HSE06 predicts that orthorhombic MoRu6Al5(0 0 1) surface (space group Immm) (12.7-Å-thick slab) has an E_vac − E_F of 4.7 eV.
HSE06 gives tetragonal Ta3Mo (space group P4/nmm) (remark: doubtful: it includes the strain energy of another functional's geometry) a ΔH_f of -0.1 eV atom⁻¹.
HISS gives the (100) surface of Hg2ZnO3 (space group Cmc21) (5.3 Å film) a computed electronic band gap of 3.6 eV.
BEEF-vdW predicts that Br substituting for O in RuO2 (space group P42/mnm) (1 in 16) has an average DOS within approximately ±0.4 eV of the Fermi level of 0.671 states/eV per atom.
HSE06 predicts that monoclinic Sr3Zn2Sn4 (space group C2/m) (remark: doubtful: it includes the strain energy of another functional's geometry) has a ΔH_f of -0.5 eV atom⁻¹.
LDA gives rhombohedral Pd2CuIn4 (space group R-3m) an average DOS within approximately ±0.4 eV of the Fermi level of 0.426 states/eV per atom.
r2SCAN predicts that tetragonal Ge3Si2(0 0 1) surface (space group I4_1/amd) (H-terminated 7.0 Å slab) has an ionisation energy of 5.2 eV.
HSE06 predicts that trigonal MnPt2O6 (space group P-31m) has a net spin moment of 0.3 μB per atom.
r2SCAN gives tetragonal Cu2In5GaP4S4 (space group I-42m) a mean atomic volume of 23 Å³/atom.
HSE06 gives Ni substituting for Ti in BaTiO3 (space group Amm2) (1 in 8) a computed highest occupied to lowest unoccupied eigenvalue gap of 2.000 eV.
PBEsol predicts that monoclinic In2AlP3(0 1 0) surface (space group Cm) (12.2-Å-thick slab) has a conduction band minimum below the vacuum level of 4.3 eV.
rVV10 predicts that monoclinic AuSb2S2 (space group P2_1/m) has a K_0 of 38 GPa.
PBE0-1/3 gives a B_Ga center (next to 4 Sb) in tetragonal InGa3P2Sb2 (space group P-4m2) (site fraction 1/12) a computed largest eigenvalue gap in the neighborhood of the Fermi level of 1.963 eV and a computed highest occupied to lowest unoccupied eigenvalue gap of 1.963 eV.
mTASK predicts that a Cu_i⁰ center in orthorhombic CuPS (space group Pnma) (24-atom simulation cell) has an average DOS within approximately ±0.4 eV of the Fermi level of 0.081 states/eV per atom.
r2SCAN gives tetragonal Ti4Ru5Ga(1 1 0) surface (space group P4/mmm) (6.5-Å-thick slab) an average DOS within approximately ±0.2 eV of the Fermi level of 0.776 states/eV per atom.
PBEsol gives a Va_Zn⁰ center in tetragonal ZnNi2Se4 (space group I4_1/amd) (28-atom cell, μ_i = μ_i(pure element)) an E_f of 1.0 eV.
PBEsol gives the (100) surface of stannite Cu2HgGeS4 (space group I-42m) (5.5 Å film) a computed electronic band gap of 0.9 eV. Experimentally, bulk Cu2HgGeS4 (high-temperature orthorhombic, Pmn21) has a band gap of 1.6 eV.
MACE-MPA-0 (machine-learned potential) predicts that rhombohedral MgYAu4Zn2 (space group R-3m) has a K_0 of 72 GPa.
PBEsol predicts that cubic TiVFeCo(1 1 0) surface (space group F-43m) (8.2-Å-thick slab) has a net spin moment of 0.1 μB per atom.
PBEsol predicts that an In_Ag center in tetragonal Sr2YAg2 (space group P4/mbm) (site fraction 1/12) has an average DOS within approximately ±0.4 eV of the Fermi level of 0.915 states/eV per atom.
HSE06 gives monoclinic MnNi4Si5Ge (space group Cm) a net spin moment of 0.4 μB per atom.
HSE06 gives triclinic Zr8OsRu (space group P-1) an average DOS within approximately ±0.4 eV of the Fermi level of 0.839 states/eV per atom and a mixing energy relative to Zr4Ru and Zr4Os in the I4/m structure of -0.645 meV per atom.
r2SCAN gives a Mo_Sn center in chalcopyrite zinc tin phosphide (space group I-42d) (site fraction 1/10) an a of 5.632 Å, a lattice constant c of 11.29 Å, a mean distance between the dopant and its 4 nearest neighbours of 2.376 Å and a relative variation of the volume per atom of -0.916 %.
r2SCAN gives Hf2TiGa2 (space group P4/mbm) a ΔH_f of -0.5 eV atom⁻¹.